Computed values

According to transition-state theory on r2SCAN+rVV10, the reaction Zn-O + H2 → Zn-H + H-O of one molecule with one Zn-O bond in amorphous phase of InGaZnO4 (at one 1.99 Å bond picked for a low product, with the attacked Zn bonded to 4 O, and the leaving O to 1 Ga, 1 Zn and 1 In at angles of 100° and 116° to the bond) (remark: not checked against measurements; a learned potential made the glass; other bonds change too; the search is unsure in glasses with a metal; reducing the cations instead may be far more favourable; includes a lasting rearrangement of the glass; no tunnelling or back reaction) has a log10(r/s⁻¹) for the per-bond rate r at 400 °C and an equilibrium gas pressure of 1 bar of -2.8 and a log10(r/s⁻¹) for the per-bond rate r at 900 °C and an equilibrium gas pressure of 1 bar of 1.6.
According to transition-state theory on r2SCAN+rVV10, the reaction Ga-O + NH3 → Ga-NH2 + H-O of one molecule with one Ga-O bond in amorphous phase of Ga2O3 (one bond chosen as representative, 1.88 Å long, coordination 4 O at the attacked Ga and 3 Ga at the leaving O, angles to the bond at that O 123° and 136°) (remark: not checked against measurements; a learned potential made the glass; other bonds change too; may be several orders of magnitude too high; the search is unsure in glasses with a metal; the attacked bond doesn't fully break; no tunnelling or back reaction) has a log10(r/s⁻¹) for the per-bond rate r at 25 °C and an equilibrium gas pressure of 1 bar of -28.9.
At the transition-state theory on r2SCAN+rVV10 level, the reaction W-O + NH3 → W-NH2 + H-O of one molecule with one W-O bond in amorphous phase of WO3 (one bond selected for low E_TS, r = 1.94 Å, CN(attacked W) = 5 O, CN(leaving O) = 2 W, θ(W–O–W) = 105°) (remark: not checked against measurements; a learned potential made the glass; other bonds change too; its cells are open ones, with large voids; the search is unsure in glasses with a metal; counted from a lower form of the glass; no tunnelling or back reaction) shows a log10(r/s⁻¹) for the per-bond rate r at 400 °C and an equilibrium gas pressure of 1 bar of 5.0 and a log10(r/s⁻¹) for the per-bond rate r at 900 °C and an equilibrium gas pressure of 1 bar of 7.6.
According to transition-state theory on r2SCAN+rVV10, the reaction Si-O + HCl → Si-Cl + H-O of one molecule with one Si-O bond in amorphous Hf2Si2O5N2 (at one 1.6 Å bond picked for a low transition state and for a low product, with the attacked Si bonded to 3 O and 1 N, and the leaving O to 1 Si and 1 Hf at an angle of 137° to the bond) (remark: not checked against measurements; a learned potential made the glass; may be several orders of magnitude too high; the search is unsure in glasses with a metal; the attacked bond doesn't fully break; a higher saddle may lie on the way; no tunnelling or back reaction) has a log10(r/s⁻¹) for the per-bond rate r at 25 °C and an equilibrium gas pressure of 1 bar of -4.1.
According to transition-state theory on r2SCAN+rVV10, the reaction Si-Si + CH3OH → Si-OCH3 + H-Si of one molecule with one Si-Si bond in a-Si:H with 10 at.% H (H12Si108 model) (for one 2.38 Å bond taken as typical, between an attacked Si with 4 Si nearest neighbours and a leaving Si with 4, at 96°, 110° and 131° to the bond) (remark: not checked against measurements; a learned potential made the glass; other bonds change too; some cells of the glass have a lower form; may be several orders of magnitude too high; the highest of 2 saddles; no tunnelling or back reaction) has a log10(r/s⁻¹) for the per-bond rate r at 25 °C and an equilibrium gas pressure of 1 bar of -42.4.
At the transition-state theory on r2SCAN+rVV10 level, the reaction Ge-Se + H2 → Ge-H + H-Se of one molecule with one Ge-Se bond in amorphous phase of GeSe (site selected as typical, Ge–Se distance 2.52 Å, first shell of 3 Se for the attacked Ge and 2 Ge for the leaving Se, Ge–Se–Ge = 109°) (remark: not checked against measurements; a learned potential made the glass; may be several orders of magnitude too high; the attacked bond doesn't fully break; includes a lasting rearrangement of the glass; no tunnelling or back reaction) shows a log10(r/s⁻¹) for the per-bond rate r at 25 °C and an equilibrium gas pressure of 1 bar of -20.7.
At the transition-state theory on r2SCAN+rVV10 level, the reaction Si-O + H2O → Si-OH + H-O of one molecule with one Si-O bond in amorphous phase of TiSi2O6 (for cleavage of one 1.64 Å bond chosen for its low final-state energy, with attack on Si bound to 4 O and the leaving O bridging 1 Si and 1 Ti at 140°) (remark: not checked against measurements; a learned potential made the glass; other bonds change too; the search is unsure in glasses with a metal; no tunnelling or back reaction) shows a log10(r/s⁻¹) for the per-bond rate r at 400 °C and an equilibrium gas pressure of 1 bar of 3.6 and a log10(r/s⁻¹) for the per-bond rate r at 900 °C and an equilibrium gas pressure of 1 bar of 4.2.
At the transition-state theory on r2SCAN+rVV10 level, the reaction Si-O + NH3 → Si-NH2 + H-O of one molecule with one Si-O bond in amorphous phase of ZrSiO4 (at one 1.64 Å bond chosen for a low-energy saddle point, where the Si under attack has 4 O neighbours and the leaving O has 1 Si and 2 Zr, its other bonds lying at 100° and 137° to this one) (remark: not checked against measurements; a learned potential made the glass; other bonds change too; the search is unsure in glasses with a metal; no tunnelling or back reaction) shows a log10(r/s⁻¹) for the per-bond rate r at 400 °C and an equilibrium gas pressure of 1 bar of 3.2 and a log10(r/s⁻¹) for the per-bond rate r at 900 °C and an equilibrium gas pressure of 1 bar of 4.0.